Simulation summary

Formula, Symmetry, Case, Functional, Remark, Result
Nb7In, Cmmm, at 3 GPa, DFT (LDA), -, electronic density of states near the Fermi level (within about 0.2 eV) 0.785 states/eV per atom
Ni6In2SnSb, P-6m2, -, DFT-r2SCAN, -, electronic density of states near the Fermi level (within about 0.2 eV) 0.569 states/eV per atom
CaRhO, P42/mmc, on the lattice of CaRhN, DFT (LDA), -, electronic density of states near the Fermi level (within about 0.2 eV) 0.592 states/eV per atom
Ru4CuAl3, R-3m, -, BLYP, -, electronic density of states near the Fermi level (within about 0.2 eV) 1.012 states/eV per atom
cubic TaC, -, -, DFT-r2SCAN, -, electronic density of states near the Fermi level (within about 0.2 eV) 0.301 states/eV per atom; ⟨v_F⟩ 9.958 10⁵ m/s
CoGaAl2, Cmcm, -, HSE03, -, electronic density of states near the Fermi level (within about 0.2 eV) 0.254 states/eV per atom
Y3Te2Se2, C2/m, -, DFT-r2SCAN, -, electronic density of states near the Fermi level (within about 0.2 eV) 0.278 states/eV per atom; VRH shear modulus G 29.92 GPa; modulus of elasticity (Hill average) 74.26 GPa; Voigt-Reuss-Hill Poisson ratio ν_VRH 0.241; v_L (polycrystal) 4.024 km s⁻¹; transverse sound velocity v_t of the polycrystalline aggregate 2.350 km s⁻¹
N3 Zr4, R3̄m, -, DFT-PBEsol, -, electronic density of states near the Fermi level (within about 0.2 eV) 0.581 states/eV per atom
Zr5NiZn4, P4/mmm, -, TASK, "doubtful: the average over energy may be far from the value at the Fermi level itself, and can even change the other way", electronic density of states near the Fermi level (within about 0.2 eV) 0.675 states/eV per atom
Al2 Ga1 Lu1 O6, P4/mmm, -, rev-vdW-DF2, -, electronic density of states near the Fermi level (within about 0.2 eV) 0.371 states/eV per atom
Co4 Ga3 Ru1, P4/mmm, -, SOGGA11, -, electronic density of states near the Fermi level (within about 0.2 eV) 0.945 states/eV per atom; spin polarisation near the Fermi level 0.65 %; maximum local spin moment 0.461 Bohr magnetons
Sn3 Te4, R3̄m, -, DFT-HSE06, -, electronic density of states near the Fermi level (within about 0.2 eV) 0.181 states/eV per atom
Ag3 Co1 Ti4, P4/mmm, -, DFT-PBEsol, doubtful: it relaxed to a cell whose proportions differ from the given one's by over 8%, electronic density of states near the Fermi level (within about 0.2 eV) 1.299 states/eV per atom; spin polarisation near the Fermi level 1.68 %; VRH shear modulus G 33.85 GPa; modulus of elasticity (Hill average) 93.56 GPa; C11 149.2 GPa; C12 115.9 GPa
Fe1 Ta7, I4/mmm, -, HSE12, -, electronic density of states near the Fermi level (within about 0.2 eV) 0.589 states/eV per atom
Ti4NbN5, I4/mmm, -, SCAN+rVV10, -, electronic density of states near the Fermi level (within about 0.2 eV) 0.407 states/eV per atom
C5 Si3 Ta1 Ti1, Cm, -, DFT (LDA), -, electronic density of states near the Fermi level (within about 0.2 eV) 0.189 states/eV per atom